DFT results

formula, space group, theory, result
Mo3Cr2MnB4, Amm2, r2SCAN meta-GGA, K_0 272 GPa
Rb₂GeTeO₆, #146, r2SCAN meta-GGA, density of states effective mass for electrons 0.50 m₀; CB effective density of states at 300 K 9e+18 per cm³; ΔE to next CB 2.78 eV; effective hole mass 8.0 m₀; valence-band density-of-states effective mass 22 m₀; effective density of states in the valence band at 300 K 2.6e+21 per cm³
Ca-Pt-Cu compound Ca₃Pt₇Cu₂, #166, r2SCAN meta-GGA, formation energy from the elements -0.80 eV atom⁻¹
Ba2FeGe2O7, P-421m, r2SCAN+U, 4p-projected electron count per Ge site in the occupied bands 1.0; centroid of the occupied Ge 4p PDOS (E_VBM = 0) -5.61 eV; 2p-projected electron count per O site in the occupied bands 5.1; centroid of the occupied O 2p PDOS (E_VBM = 0) -3.97 eV